DFT results

According to r²SCAN, the C-N pair (C off-centre on a vacant Ni site and N off-centre on a vacant Ni site) in NiSi (space group Pnma) (MnP type structure, 96-site supercell, 2.80 Å apart, on lattice sites 2.65 Å apart, sharing no host neighbours, C beside 4 Si, N beside 3 Si and 1 Ni) has a minimum N-Si distance of 1.79 angstrom and an off-center displacement of N of 1.05 angstrom.